DFT results

Calculations on RbSeO4F [No. 2] with DFT (PBEsol) yield a formation enthalpy of -0.9 eV per atom. Calculations on ZrTiAs2 [No. 164] with DFT (PBEsol) yield a formation enthalpy of -1.1 eV per atom. With HSE06 hybrid DFT, we obtain for Ag3AuSn4Sb4 [P-43m] a formation enthalpy of 0.1 eV per atom. Calculations on RhAu2Zn3 [No. 123] with DFT-LDA (remark: doubtful: it includes the strain energy of another functional's geometry) yield a formation enthalpy of -0.3 eV per atom. With r2SCAN meta-GGA, we obtain for Y3IrCuNiAl3 [No. 174] a formation enthalpy of -0.7 eV per atom. Calculations on MgCr5Se8 [No. 216] with r2SCAN meta-GGA yield a formation enthalpy of -0.9 eV per atom. With r2SCAN+D3(BJ), we obtain for Ti6WO12 [No. 148] (remark: doubtful: it includes the strain energy of another functional's geometry) a formation enthalpy of -3.0 eV per atom. With vdW-DF3-opt1, we obtain for GaSnTe [No. 166] a formation enthalpy of -0.1 eV per atom. Calculations on SnHgS2 [No. 166] with HSE06 hybrid DFT yield a formation enthalpy of -0.3 eV per atom. Calculations on IrRhZnSi [F-43m] with DFT (PBEsol) yield a formation enthalpy of -0.6 eV per atom. With DFT (PBEsol), we obtain for Ba2Sb2As3P [No. 1] a formation enthalpy of -0.6 eV per atom. Calculations on BaPb4TeS4 [No. 44] with r2SCAN meta-GGA yield a formation enthalpy of -1.0 eV per atom. With DFT (PBEsol), we obtain for Hf3CuGa3 [No. 12] a formation enthalpy of -0.5 eV per atom. With SevenNet-0 (machine-learned potential), we obtain for Os5Ru4As6 [No. 146] a formation enthalpy of 0.1 eV per atom. With r2SCAN+SOC, we obtain for ZrPd2Au [No. 139] (remark: doubtful: it includes the strain energy of another functional's geometry) a formation enthalpy of -0.8 eV per atom. Calculations on Mg2Y2Ag3Au [I4mm] with r2SCAN+SOC yield a formation enthalpy of -0.4 eV per atom.